Computed values

| Formula | Space group | Functional | Result |
|---|---|---|---|
| orthorhombic MgFe₂O₃ | Immm | DFT-r2SCAN | density 5.344 g/cm³; mean distance to the nearest neighbour 2.085 Å; lattice constant a 2.967 Å; lattice constant b 4.197 Å; lattice constant c 9.181 Å; mean distance from the Fe site to its 4 nearest neighbours 2.128 Å |
| orthorhombic ZrTi₂Co₆Sn₃ | Immm | DFT-r2SCAN | density 8.622 g/cm³; mean distance to the nearest neighbour 2.616 Å; lattice constant a 4.331 Å; lattice constant b 6.136 Å; lattice constant c 13.00 Å; mean distance from Zr to its 8 nearest neighbours 2.699 Å |
| trigonal HfMoWO₈ | P3m1 | HSE06+D3 | density 5.369 g/cm³; mean distance to the nearest neighbour 1.779 Å; lattice constant a 5.835 Å; lattice constant c 6.150 Å; mean distance from W to its 4 nearest neighbours 1.774 Å; mean distance from Mo to its 4 nearest neighbours 1.754 Å |
| monoclinic Ba₃SrCa₂S₆ | Cm | DFT-r2SCAN | density 3.722 g/cm³; mean distance to the nearest neighbour 3.002 Å; lattice constant a 22.57 Å; lattice constant b 4.319 Å; lattice constant c 7.493 Å; β of the conventional cell 109.4 ° |
| rhombohedral Ge₂SnN₄ | R3m | DFT-r2SCAN | density 6.882 g/cm³; mean distance to the nearest neighbour 1.979 Å; lattice constant a 5.998 Å; lattice constant c 14.87 Å; mean distance from the Sn site to its first shell of neighbours 2.087 Å |
| orthorhombic Zr₂Ti₂Pd₃PtSi₄ | Fmm2 | DFT-HSE06 | density 7.128 g/cm³; mean distance to the nearest neighbour 2.556 Å; lattice constant a 8.408 Å; lattice constant b 8.420 Å; lattice constant c 11.91 Å; mean distance from Pt to its 8 nearest neighbours 2.581 Å |
| rhombohedral Mg₃HgIr₂Cu₆ | R3m | DFT-r2SCAN | density 9.832 g/cm³; mean distance to the nearest neighbour 2.582 Å; lattice constant a 4.843 Å; lattice constant c 25.92 Å; mean distance from Mg to its 16 nearest neighbours 2.959 Å; mean distance from Hg to its 16 nearest neighbours 2.970 Å |
| tetragonal ZnNbPt₂ | P4/mmm | DFT-r2SCAN | density 15.02 g/cm³; mean distance to the nearest neighbour 2.717 Å; lattice constant a 2.842 Å; lattice constant c 7.505 Å; mean distance from the Zn site to its 12 nearest neighbours 2.737 Å |
| tetragonal CuTlI₄ | I4̄ | DFT-PBEsol | density 5.659 g/cm³; mean distance to the nearest neighbour 2.607 Å; lattice constant a 6.131 Å; lattice constant c 12.11 Å; mean distance from the Tl site to its 4 nearest neighbours 2.841 Å |
| Be4Te3O | P-43m | DFT-r2SCAN | density 5.080 g/cm³; mean distance to the nearest neighbour 2.048 Å; lattice constant a 5.219 Å; mean distance from Te to its 4 nearest neighbours 2.448 Å; mean distance from O to its 4 nearest neighbours 1.808 Å |
| BaAgGe3 | I4mm | DFT-PBEsol | density 6.913 g/cm³; mean distance to the nearest neighbour 2.782 Å; lattice constant a 4.620 Å; lattice constant c 10.42 Å; mean distance from the Ge site to its first shell of neighbours 2.657 Å |
| triclinic Mg₂Au₄Se₅S₃ | P1 | DFT-HSE06 | density 7.437 g/cm³; mean distance to the nearest neighbour 2.434 Å; lattice constant a 6.894 Å; lattice constant b 6.914 Å; lattice constant c 7.854 Å; mean distance from Se to its 2 nearest neighbours 2.480 Å |
| monoclinic rubidium cyanamide | C2/m | DFT-HSE06 | density 3.324 g/cm³; mean distance to the nearest neighbour 1.920 Å; lattice constant a 6.106 Å; lattice constant b 6.043 Å; lattice constant c 6.053 Å; β of the conventional cell 109.3 ° |
| cubic Ti₂MoIr | Fm3̄m | DFT-r2SCAN | density 10.57 g/cm³; mean distance to the nearest neighbour 2.696 Å; lattice constant a 6.226 Å; mean distance from the Ir site to its 8 nearest neighbours 2.696 Å |
| Ca6Se4S | C2 | DFT-HSE06 | density 3.230 g/cm³; mean distance to the nearest neighbour 2.902 Å; lattice constant a 7.174 Å; lattice constant b 12.45 Å; lattice constant c 7.178 Å; β of the conventional cell 109.3 ° |
| tetragonal In₃IrAu₂ | P4/mmm | DFT-r2SCAN | density 13.64 g/cm³; mean distance to the nearest neighbour 2.905 Å; lattice constant a 3.123 Å; lattice constant c 11.62 Å; mean distance from the In site to its 14 nearest neighbours 3.124 Å |
| BePb3S2Te2 | R3m | DFT-r2SCAN | density 5.896 g/cm³; mean distance to the nearest neighbour 2.634 Å; lattice constant a 4.151 Å; lattice constant c 53.78 Å; mean distance from the Pb site to its 4 nearest neighbours 3.005 Å |
| monoclinic La₂SeSO₆Cl₂ | Pm | DFT-r2SCAN | density 3.321 g/cm³; mean distance to the nearest neighbour 1.942 Å; lattice constant a 5.683 Å; lattice constant b 7.295 Å; lattice constant c 6.715 Å; β of the conventional cell 93.72 ° |
| trigonal NbSi₄C₅ | P3m1 | DFT-r2SCAN | density 3.963 g/cm³; mean distance to the nearest neighbour 1.912 Å; lattice constant a 3.125 Å; lattice constant c 13.14 Å; mean distance from the Nb site to its 4 nearest neighbours 2.073 Å |
| trigonal Sr₃S₂Te | P3̄m1 | DFT-r2SCAN | density 4.089 g/cm³; mean distance to the nearest neighbour 3.101 Å; lattice constant a 4.421 Å; lattice constant c 10.91 Å; mean distance from the Sr site to its 6 nearest neighbours 3.136 Å |
| monoclinic Ag₄S₅O | C2 | DFT-r2SCAN | density 5.174 g/cm³; mean distance to the nearest neighbour 2.276 Å; lattice constant a 11.73 Å; lattice constant b 4.484 Å; lattice constant c 9.392 Å; β of the conventional cell 127.9 ° |
| monoclinic Sn₂Mn₂S₃Te | Pm | DFT-r2SCAN | density 4.464 g/cm³; mean distance to the nearest neighbour 2.495 Å; lattice constant a 6.508 Å; lattice constant b 4.187 Å; lattice constant c 7.812 Å; β of the conventional cell 93.54 ° |
| tetragonal ordered Mg₀.₅Hg₀.₅S | I4₁/amd | DFT-r2SCAN | density 6.087 g/cm³; mean distance to the nearest neighbour 2.630 Å; lattice constant a 5.286 Å; lattice constant c 11.29 Å; mean distance from the Hg site to its 6 nearest neighbours 2.774 Å |
| RhAl6Ge2 | P-62m | DFT-PBEsol | density 4.637 g/cm³; mean distance to the nearest neighbour 2.545 Å; lattice constant a 6.715 Å; lattice constant c 3.761 Å; mean distance from the Rh site to its 9 nearest neighbours 2.538 Å |